Computed values

Fe in place of Ga at the 180° domain wall on (21-30) in wurtzite GaN, an IDB* with a kink every 2½ cells, whose step moves those kinks, charge 0, one defect per 87 Å² of wall | LDA on r2SCAN+rVV10 geometries (remark: not checked against measurements) | migration barrier for the domain-wall step through the defect, easier direction 0.998 eV | barrier to the wall stepping through the defect in the less favorable direction 1.000 eV | maximum cumulative energy rise as the domain wall passes the defect, easier direction 1.245 eV | Ea for domain-wall motion past the defect (overall, hard direction) 1.245 eV | domain-wall propagation barrier in the absence of the defect, at equal wall area 1.146 eV
a vacancy of O at the 180° domain wall on (010) in polar orthorhombic (Pca21) Hf0.5Zr0.5O2, with the tetragonal pattern kept and the polar layers in register, cations ordered in planes that alternate along c, at -2% biaxial strain across the polar axis, charge 0, defect at (0.25, 0.75, 0.25) of the non-polar parent's cell, 3-fold O site, one defect per 53 Å² of wall, wall moving with oxygen staying in its cation tetrahedron | r2SCAN on r2SCAN+rVV10 geometries (remark: not checked against measurements) | migration barrier for the domain-wall step through the defect, easier direction 0.073 eV | barrier to the wall stepping through the defect in the less favorable direction 0.167 eV | maximum cumulative energy rise as the domain wall passes the defect, easier direction 0.225 eV | Ea for domain-wall motion past the defect (overall, hard direction) 0.261 eV | domain-wall propagation barrier in the absence of the defect, at equal wall area 0.076 eV
wurtzite ZnO with N replacing O at the 180° domain wall on (21-30), an IDB* with a kink every 2½ cells, whose step moves those kinks, charge -1, one defect per 89 Å² of wall | r2SCAN on r2SCAN+rVV10 geometries (remark: not checked against measurements; uncorrected for its images' field, which can attract the wall) | migration barrier for the domain-wall step through the defect, easier direction 0.417 eV | barrier to the wall stepping through the defect in the less favorable direction 0.418 eV | maximum cumulative energy rise as the domain wall passes the defect, easier direction 0.620 eV | Ea for domain-wall motion past the defect (overall, hard direction) 0.642 eV
Si_Hf at the 180° domain wall on (010) in polar orthorhombic Hf₀.₅Zr₀.₅O₂ (space group Pca2_1), with the tetragonal pattern reversed and the polar layers in register, which is locally Pbca, cations ordered in planes that alternate along c, at +1% biaxial strain across the polar axis, charge 0, defect at (0, 0, 0) of the non-polar parent's cell, one defect per 53 Å² of wall, wall moving with oxygen crossing the cation plane | r2SCAN+rVV10 (remark: not checked against measurements; a lower path may be missing) | migration barrier for the domain-wall step through the defect, easier direction 0.703 eV | barrier to the wall stepping through the defect in the less favorable direction 1.048 eV | maximum cumulative energy rise as the domain wall passes the defect, easier direction 1.401 eV | Ea for domain-wall motion past the defect (overall, hard direction) 1.401 eV
La_Hf at the 180° domain wall on (010) in polar orthorhombic HfO₂ (space group Pca2_1), with the tetragonal pattern reversed and the polar layers in register, which is locally Pbca, at -2% biaxial strain across the polar axis, charge -1, defect at (0, 0, 0) of the non-polar parent's cell, one defect per 52 Å² of wall, wall moving with oxygen crossing the cation plane | HSE06 on r2SCAN+rVV10 geometries (remark: not checked against measurements; uncorrected for its images' field, which can attract the wall) | migration barrier for the domain-wall step through the defect, easier direction 0.853 eV | barrier to the wall stepping through the defect in the less favorable direction 0.949 eV | maximum cumulative energy rise as the domain wall passes the defect, easier direction 0.990 eV | Ea for domain-wall motion past the defect (overall, hard direction) 1.054 eV
wurtzite ZnO with B replacing Zn at the 180° domain wall on (21-30), an IDB* with a kink every 2½ cells, whose step moves those kinks, charge +1, one defect per 89 Å² of wall | PBEsol on r2SCAN+rVV10 geometries (remark: not checked against measurements; uncorrected for its images' field, which can attract the wall) | migration barrier for the domain-wall step through the defect, easier direction 0.524 eV | barrier to the wall stepping through the defect in the less favorable direction 0.534 eV | maximum cumulative energy rise as the domain wall passes the defect, easier direction 0.677 eV | Ea for domain-wall motion past the defect (overall, hard direction) 0.678 eV